Computed values

With PBEsol, we obtain for As1 Ca1 Li1 (space group I4/mmm) a volume of 21.2 Å³/atom.